DFT results

hexagonal W₃Te₄ (P6₃/m, hexagonal)
functional: LDA
calculated band gap: 0.00 eV